DFT results

1. Y2O3 (110) (bixbyite structure)–Cu (111) interface: r2SCAN+rVV10 with HSE06 band edges electron barrier 2.52 eV
2. Al2O3 (11−20) (corundum structure)–Ag (111) interface: r2SCAN+rVV10 spacing 2.21 Å